Compound	Symmetry	Method	Remark	Density of states within about 0.2 eV of the Fermi energy [states/eV per atom]	Spin polarization ratio near the Fermi energy [%]	max. atomic spin moment ms [μ_B]
Mn6IrPtN2	P4/mmm	DFT (LDA)	doubtful	0.921	18.68	2.746